Calculated properties

Crystal  Space group  System  Method  Result
PtLi2Sr  Cmcm, No. 63  -  PET-OMat-S (machine-learned potential)  mean atomic volume 22.9 Å³/atom
Sn2PbBaO6  Amm2, No. 38  +1% (001) biaxial strain, out-of-plane dimension fixed  r²SCAN  conduction-band effective mass 0.28 m₀